Simulation summary

We ran PBEsol at r2SCAN's lattice on a native oxygen interstitial in α-quartz silicon dioxide (q = 0, point group C1) and found that its oxygen–oxygen bond distance in the defect centre is 1.472 angstrom.